Simulation summary

| Formula | Space group | System | Method | Remark | Result |
|---|---|---|---|---|---|
| CaTiSb2 | R-3m | Hf substituting for Ti, 14.3% Hf | DFT (r2SCAN) | - | density of electronic states g(E) within roughly 0.4 eV on either side of the Fermi level 0.395 states/eV per atom |
| Mg1 Mn1 P1 | P4/nmm, no. 129 | Pb-on-Mg substitution, 1 in 8 | DFT (r2SCAN) | - | density of electronic states g(E) within roughly 0.4 eV on either side of the Fermi level 0.428 states/eV per atom; spin polarisation of the electronic states near the Fermi level -25.30 %; total spin moment ms of the cell 29.63 μ_B; largest on-site spin moment 3.700 μ_B |
| Ni3 Ru1 Si4 | R3, no. 146 | - | optPBE-vdW | - | density of electronic states g(E) within roughly 0.4 eV on either side of the Fermi level 0.305 states/eV per atom |
| D019 Fe3Sn | - | Si-on-Sn substitution, 25% Si | DFT-PBEsol | - | density of electronic states g(E) within roughly 0.4 eV on either side of the Fermi level 0.826 states/eV per atom; spin polarisation of the electronic states near the Fermi level -31.62 %; total spin moment ms of the cell 25.43 μ_B; largest on-site spin moment 2.212 μ_B |
| Au1 La2 Ni4 Sb3 | P-4m2, no. 115 | Hg-on-Au substitution, 1 in 4 | DFT (r2SCAN) | - | density of electronic states g(E) within roughly 0.4 eV on either side of the Fermi level 0.544 states/eV per atom |
| Ge1 Sb2 Ti5 | C2/c, no. 15 | - | DFT (LDA) | - | density of electronic states g(E) within roughly 0.4 eV on either side of the Fermi level 0.916 states/eV per atom |
| ordered HfSb0.25As0.5P0.25 | P-6m2, no. 187 | - | mBEEF | - | density of electronic states g(E) within roughly 0.4 eV on either side of the Fermi level 0.267 states/eV per atom |
| Pt9CuSn2 | P4/mmm | - | DFT (r2SCAN) | - | density of electronic states g(E) within roughly 0.4 eV on either side of the Fermi level 0.721 states/eV per atom |
| Fe3 Ti2 Zr1 | P4/mmm, no. 123 | - | DFT (r2SCAN) | doubtful | density of electronic states g(E) within roughly 0.4 eV on either side of the Fermi level 0.346 states/eV per atom |
| Mo5 Ta3 | Im-3m, no. 229 | neutral H interstitial, 32-atom cell | r²SCAN+D3(BJ)+SOC | - | density of electronic states g(E) within roughly 0.4 eV on either side of the Fermi level 0.512 states/eV per atom |
| Zr6SiSb2 | P31m | - | DFT (r2SCAN) | doubtful: the average over energy may be far from the value at the Fermi level itself, and can even change the other way | density of electronic states g(E) within roughly 0.4 eV on either side of the Fermi level 0.550 states/eV per atom |
| Au3 Ca4 Sb1 | I4/mmm, no. 139 | neutral Au vacancy (14-fold site), 32-atom cell | HSEsol | doubtful | density of electronic states g(E) within roughly 0.4 eV on either side of the Fermi level 0.408 states/eV per atom |